{"compound": "LiLuOF2", "space_group": "P21/c", "system": "gap: HSE06, wavelength: 589, thickness: 500", "method": "DFT (r2SCAN)", "computed Kane energy EP of the lowest direct interband transition [eV]": 0.81}
{"compound": "Li3V5O8", "space_group": "P1", "method": "r²SCAN+U", "volume per atom [Å3/atom]": 9.0}